Computed values

With vdW-DF-cx, we obtain for Pt2Al (I4/mmm) an electronic DOS in a window of about ±0.4 eV centered on the Fermi energy of 0.352 states/eV per atom. Calculations on HgZn2SeTe2 (C222) with GGA-PBEsol yield an electronic DOS in a window of about ±0.4 eV centered on the Fermi energy of 0.050 states/eV per atom. With GGA-PBEsol, we obtain for HfTiGe (P4/nbm) (2 + 2 superlattice) (remark: doubtful: the average over energy may be far from the value at the Fermi level itself, and can even change the other way) an electronic DOS in a window of about ±0.4 eV centered on the Fermi energy of 0.554 states/eV per atom. With HSE, we obtain for Zr2C (P-3m1) an electronic DOS in a window of about ±0.4 eV centered on the Fermi energy of 0.512 states/eV per atom.